Calculated properties

O₁₃Pb₄ScTa₃ in R3m by r2SCAN shifted to the HSE06 gap → refractive index perpendicular to the c axis at 589 nm 2.39, index of refraction for c-polarized light (589 nm) 2.45
AtB₁₂Cs₃H₁₂ in R3̄m by r2SCAN shifted to the HSE06 gap → refractive index perpendicular to the c axis at 589 nm 1.82, index of refraction for c-polarized light (589 nm) 1.81
Cl₈KNp₂Rb in P1̄ by r2SCAN+rVV10 shifted to the HSE06 gap → n (λ = 589 nm, E at 26° to a) 1.73, n at 589 nm along the indicatrix axis 30° from the crystallographic c axis 1.76, real part of the refractive index at 589 nm with the electric field 47° off the b axis 1.77
CuLi₂S₄Sb in I4̄2m by r2SCAN shifted to the HSE06 gap → refractive index perpendicular to the c axis at 589 nm 3.51, index of refraction for c-polarized light (589 nm) 2.74
Rb3Ce(AsO4)2 in P-3m1 by r2SCAN+U shifted to the HSE06 gap → refractive index perpendicular to the c axis at 589 nm 1.67, index of refraction for c-polarized light (589 nm) 1.68
Ni₂O₄Zn in Cm by r2SCAN+U shifted to the HSE06 gap → n at 589 nm along the indicatrix axis 15° from the crystallographic c axis 2.98, n (E ∥ b, λ = 589 nm) 3.22, n (λ = 589 nm, E at 16° to a) 3.40
AsGaS₃Se in P1 by r2SCAN+rVV10 shifted to the HSE06 gap → n at 589 nm along the indicatrix axis 32° from the crystallographic c axis 2.63, real part of the refractive index at 589 nm with the electric field 21° off the b axis 2.66, n (λ = 589 nm, E at 30° to a) 2.72
KLuTe₂ in P6₃/mmc by r2SCAN+rVV10 shifted to the HSE06 gap → refractive index perpendicular to the c axis at 589 nm 2.81, index of refraction for c-polarized light (589 nm) 2.58
Li3GdAs2 in P-3m1 by r2SCAN shifted to the HSE06 gap → refractive index perpendicular to the c axis at 589 nm 4.65, index of refraction for c-polarized light (589 nm) 3.68
AsBa₆Bi₂P in P2₁/c by r2SCAN+rVV10 shifted to the HSE06 gap → n (λ = 589 nm, E at 4° to a) 3.80, n(589 nm) nearly ⊥ ab 4.00, n (E ∥ b, λ = 589 nm) 4.15
Cl₄NpRb in C2/c by r2SCAN+rVV10 shifted to the HSE06 gap → index of refraction for c-polarized light (589 nm) 0.59, refractive index along a* (λ = 589 nm) 1.76, n (E ∥ b, λ = 589 nm) 1.77
Br₆LiNp in R3̄ by r2SCAN+rVV10 shifted to the HSE06 gap → refractive index perpendicular to the c axis at 589 nm 2.49, index of refraction for c-polarized light (589 nm) 2.59
F₅KLiRh in C2/c by r2SCAN shifted to the HSE06 gap → refractive index along a* (λ = 589 nm) 1.55, n (E ∥ b, λ = 589 nm) 1.56, index of refraction for c-polarized light (589 nm) 1.67
FrS₂V in C2/c by r2SCAN+rVV10 shifted to the HSE06 gap → n (E ∥ b, λ = 589 nm) 2.17, refractive index along a* (λ = 589 nm) 2.19, index of refraction for c-polarized light (589 nm) 2.87
At₃CsGe in R3m by r2SCAN shifted to the HSE06 gap + SOC → refractive index perpendicular to the c axis at 589 nm 3.02, index of refraction for c-polarized light (589 nm) 2.78
La₂O₅Te in P2₁/c by r2SCAN shifted to the HSE06 gap → n at 589 nm along the indicatrix axis 35° from the crystallographic c axis 2.08, n (E ∥ b, λ = 589 nm) 2.12, n (λ = 589 nm, E at 45° to a) 2.20
C₃₀H₃₀HgN₄ in P1̄ by r2SCAN+rVV10 shifted to the HSE06 gap → n at 589 nm along the indicatrix axis 41° from the crystallographic c axis 1.67, n (λ = 589 nm, E at 26° to a) 1.94, n at 589 nm along the indicatrix axis 50° from the crystallographic c axis 2.69
Rb₄SiTe₄ in P4₂/nmc by r2SCAN+rVV10 shifted to the HSE06 gap → refractive index perpendicular to the c axis at 589 nm 2.25, index of refraction for c-polarized light (589 nm) 2.21
MgAl2Si6O16 in P1 by r2SCAN shifted to the HSE06 gap → n at 589 nm along the indicatrix axis 37° from the crystallographic c axis 1.47, real part of the refractive index at 589 nm with the electric field 40° off the b axis 1.47, n (λ = 589 nm, E at 32° to a) 1.48
K3NaAg2P2 in Pm by r2SCAN+rVV10 shifted to the HSE06 gap → n at 589 nm along the indicatrix axis 37° from the crystallographic c axis 2.70, n (λ = 589 nm, E at 49° to a) 3.29, n (E ∥ b, λ = 589 nm) 4.26
Cl₅PaPu in P2₁/m by r2SCAN+rVV10 shifted to the HSE06 gap → n (E ∥ b, λ = 589 nm) 1.70, n (λ = 589 nm, E at 25° to a) 2.01, n at 589 nm along the indicatrix axis 26° from the crystallographic c axis 2.02
Br₈PbSn₂Sr in P2/m by r2SCAN+rVV10 shifted to the HSE06 gap → n at 589 nm along the indicatrix axis 42° from the crystallographic c axis 2.24, n (E ∥ b, λ = 589 nm) 2.26, n (λ = 589 nm, E at 42° to a) 2.29
PaVI6 in P-31m by r2SCAN+U+rVV10 shifted to the HSE06 gap → refractive index perpendicular to the c axis at 589 nm 2.10, index of refraction for c-polarized light (589 nm) 2.27
Lu₃O₇Ta in Cmcm by r2SCAN shifted to the HSE06 gap → RI at 589 nm (along a) 2.09, n (E ∥ b, λ = 589 nm) 2.10, index of refraction for c-polarized light (589 nm) 2.06
LaGaBr4 in C2/m by r2SCAN+rVV10 shifted to the HSE06 gap → refractive index along a* (λ = 589 nm) 2.00, n (E ∥ b, λ = 589 nm) 2.11, index of refraction for c-polarized light (589 nm) 2.19
FeInGaF6 in C2 by r2SCAN+U shifted to the HSE06 gap → index of refraction for c-polarized light (589 nm) 1.64, n (E ∥ b, λ = 589 nm) 1.65, RI at 589 nm (along a) 1.65
Ca2MnN2 in C2/m by r2SCAN shifted to the HSE06 gap → n (E ∥ b, λ = 589 nm) 1.93, n at 589 nm along the indicatrix axis 13° from the crystallographic c axis 2.97, n (λ = 589 nm, E at 41° to a) 3.54
CuNa₂NbS₄ in P4̄2m by r2SCAN+rVV10 shifted to the HSE06 gap → refractive index perpendicular to the c axis at 589 nm 1.98, index of refraction for c-polarized light (589 nm) 2.22
Mo₂O₅ in Pmmn by r2SCAN+U+rVV10 shifted to the HSE06 gap → RI at 589 nm (along a) 2.78, n (E ∥ b, λ = 589 nm) 2.97, index of refraction for c-polarized light (589 nm) 2.52
Ca3WO6 in R-3 by r2SCAN shifted to the HSE06 gap → refractive index perpendicular to the c axis at 589 nm 2.00, index of refraction for c-polarized light (589 nm) 1.98
AgBSe2 in C2/c by r2SCAN+rVV10 shifted to the HSE06 gap → n (E ∥ b, λ = 589 nm) 2.81, index of refraction for c-polarized light (589 nm) 3.02, refractive index along a* (λ = 589 nm) 3.20
angelellite (Fe4O3(AsO4)2) in P-1 by r2SCAN+U shifted to the HSE06 gap → n at 589 nm along the indicatrix axis 13° from the crystallographic c axis 2.09, refractive index at 589 nm nearly normal to the bc plane 2.13, real part of the refractive index at 589 nm with the electric field 10° off the b axis 2.22